Simulation summary

crystal & symmetry & method & mean atomic volume [Å³ per atom] \\
\hline
Ag$_2$Li & P2/m, no. 10 & LDA & 15.0 \\